DFT results

compound & space group & case & theory & remark & result \\
\hline
Ti2CSi & P63/mmc & +1.5% biaxial strain in the (0001) plane & GGA-PBEsol & without LO-TO splitting & highest phonon wavenumber at q = 0 (without LO–TO splitting) 631 cm^-1 \\
Mg2PbSe2S & C2/m & - & HSE & - & density 5.535 g/cm3; ⟨dNN⟩ 2.766 Å; average distance from S to its 6 nearest neighbors 2.700 Å; average distance from Se to its 6 nearest neighbors 2.883 Å \\
Cs2MgCdAsP & I212121 & - & DSH & - & calculated bandgap energy 1.75 eV \\
Rb2MgSiO4 & #121 & - & HSE & without LO-TO splitting & highest phonon wavenumber at q = 0 (without LO–TO splitting) 882 cm^-1 \\